DFT results

We ran SCAN+rVV10 on GeMgP4SiZn (No. 82) and found that its electron effective mass m* is 0.49 m₀.
When a film, in (110) orientation, of AlAu2 (thickness ~10 Å, Ag replacing the outermost Au atoms) is calculated with HSE06, the density of states N(E) averaged over approximately E_F ± 0.2 eV is 0.211 states/eV per atom.